{"compound": "Rh2FeS4", "space_group": "P-1", "system": "at the lattice parameters of FeRh2Se4", "method": "r²SCAN", "net spin moment [Bohr magnetons per atom]": 0.00}
{"compound": "In3PtPd2Ti3", "space_group": "P-62m", "system": "+1.2% [0001] uniaxial strain", "method": "HSE", "net spin moment [Bohr magnetons per atom]": 0.29}
{"compound": "Cu2Ag2O3", "space_group": "I4_1/amd", "system": "at p = 6 GPa", "method": "WC", "remark": "doubtful", "net spin moment [Bohr magnetons per atom]": 0.04}
{"compound": "Au3AgCo3", "space_group": "I4mm", "method": "r²SCAN", "net spin moment [Bohr magnetons per atom]": 0.81}
{"compound": "NiMoNb2", "space_group": "Fm-3m", "system": "at the lattice parameters of Nb2MoRu", "method": "GGA-PBEsol", "net spin moment [Bohr magnetons per atom]": 0.00}
{"compound": "FeGe2 (iron digermanide)", "space_group": "I4/mcm", "method": "HSE", "net spin moment [Bohr magnetons per atom]": 0.69}
{"compound": "spinel Ni2MgO4", "method": "HSEsol", "net spin moment [Bohr magnetons per atom]": 0.29}
{"compound": "LaMg2Er", "space_group": "Fm-3m", "method": "DFT-LDA", "net spin moment [Bohr magnetons per atom]": 0.60}
{"compound": "AgMnI4", "space_group": "C2", "method": "HSE", "remark": "not the ground state", "net spin moment [Bohr magnetons per atom]": 0.00}
{"compound": "FeCo4Ni2Pd", "space_group": "Pm", "method": "r²SCAN", "net spin moment [Bohr magnetons per atom]": 1.51}
{"compound": "BaCaRuGaO6", "space_group": "F-43m", "method": "rVV10", "remark": "not the ground state", "net spin moment [Bohr magnetons per atom]": 0.30}
{"compound": "Ni7W", "space_group": "Fm-3m", "system": "+1.6% [111] uniaxial strain", "method": "r²SCAN", "remark": "doubtful", "net spin moment [Bohr magnetons per atom]": 0.21}